{"formula": "In2SnS", "sg": "No. 166", "xc": "HSE03", "density of states within about 0.2 eV of the Fermi energy [states/eV per atom]": 0.397, "mean magnitude of the group velocity on the Fermi surface [10⁵ m/s]": 9.274, "elastic tensor component C11 [GPa]": 54.45, "elastic tensor component C12 [GPa]": 49.33, "elastic tensor component C13 [GPa]": 40.27, "elastic tensor component C33 [GPa]": 57.22}
{"formula": "ScTiAuGa", "sg": "No. 99", "case": "lattice fixed to that of ScTiIrGa", "xc": "HSE12", "density of states within about 0.2 eV of the Fermi energy [states/eV per atom]": 0.486, "mean magnitude of the group velocity on the Fermi surface [10⁵ m/s]": 4.607}
{"formula": "CoGeSTe", "sg": "No. 8", "xc": "BLYP", "density of states within about 0.2 eV of the Fermi energy [states/eV per atom]": 0.550}
{"formula": "Ru2AgCu3", "sg": "No. 38", "xc": "BEEF-vdW", "density of states within about 0.2 eV of the Fermi energy [states/eV per atom]": 1.263}
{"formula": "Mo3AlGa2Sb3", "sg": "Fmm2", "case": "-0.8% biaxial strain in the (100) plane", "xc": "HISS", "density of states within about 0.2 eV of the Fermi energy [states/eV per atom]": 0.042, "E(ε) − E(0) [meV per atom]": 2.902, "average in-plane normal stress (+ tensile, − compressive) [GPa]": -3.544}
{"formula": "SrGaN", "sg": "P4/nmm", "xc": "r2SCAN+SOC", "density of states within about 0.2 eV of the Fermi energy [states/eV per atom]": 0.163}
{"formula": "Ti2AgPtGa2", "sg": "No. 187", "xc": "OFR2", "density of states within about 0.2 eV of the Fermi energy [states/eV per atom]": 0.773}
{"formula": "CoB", "sg": "No. 194", "case": "lattice fixed to that of IrB", "xc": "DFT (LDA)", "remark": "doubtful", "density of states within about 0.2 eV of the Fermi energy [states/eV per atom]": 0.320, "mean magnitude of the group velocity on the Fermi surface [10⁵ m/s]": 3.504, "maximum spin magnetic moment on a single atom [μB]": 0.000}
{"formula": "Sr2AlIn3", "sg": "No. 8", "xc": "DFT-r2SCAN", "density of states within about 0.2 eV of the Fermi energy [states/eV per atom]": 0.288, "Drude ħω_p (rms average over x, y and z) [eV]": 2.721, "directionally averaged resistivity–mean free path product [10⁻¹⁶ Ω m²]": 40.10}
{"formula": "Ti3MoIr2", "sg": "No. 65", "xc": "DFT-HSE06", "density of states within about 0.2 eV of the Fermi energy [states/eV per atom]": 0.191, "Hill-averaged shear modulus G_H [GPa]": 125.9, "aggregate Young's modulus Y (VRH) [GPa]": 321.0, "Poisson's ratio (Hill)": 0.275, "v_L (polycrystal) [km/s]": 5.898, "transverse sound velocity v_t of the polycrystalline aggregate [km/s]": 3.287}
{"formula": "NbPt2", "sg": "No. 71", "xc": "DFT-PBEsol", "density of states within about 0.2 eV of the Fermi energy [states/eV per atom]": 0.531, "mean magnitude of the group velocity on the Fermi surface [10⁵ m/s]": 6.277, "Drude ħω_p (rms average over x, y and z) [eV]": 6.273, "directionally averaged resistivity–mean free path product [10⁻¹⁶ Ω m²]": 8.768}
{"formula": "Zr2CO", "sg": "R-3m", "xc": "OFR2", "density of states within about 0.2 eV of the Fermi energy [states/eV per atom]": 0.300, "mean magnitude of the group velocity on the Fermi surface [10⁵ m/s]": 6.677}
{"formula": "Cu2CdPbS2Se2", "sg": "No. 5", "case": "shear strain of +1.2% between the [010] and [100] directions", "xc": "SG4", "density of states within about 0.2 eV of the Fermi energy [states/eV per atom]": 0.239, "E(ε) − E(0) [meV per atom]": 0.263, "shear stress σ_s [GPa]": 0.303}
{"formula": "Mg3TaPd4", "sg": "No. 123", "case": "lattice fixed to that of Mg3HfPd4", "xc": "TPSS", "density of states within about 0.2 eV of the Fermi energy [states/eV per atom]": 0.664}
{"formula": "RuPdP", "sg": "No. 129", "case": "lattice fixed to that of CoPdP", "xc": "DFT-PBEsol", "density of states within about 0.2 eV of the Fermi energy [states/eV per atom]": 0.728, "Drude ħω_p (rms average over x, y and z) [eV]": 4.886, "bare in-plane plasma frequency ω_p,ab [eV]": 5.485, "c-axis unscreened plasma energy [eV]": 3.386, "directionally averaged resistivity–mean free path product [10⁻¹⁶ Ω m²]": 8.803, "basal-plane ρλ [10⁻¹⁶ Ω m²]": 7.332}
{"formula": "WV3N4", "sg": "Pmm2", "xc": "mBEEF", "density of states within about 0.2 eV of the Fermi energy [states/eV per atom]": 0.315}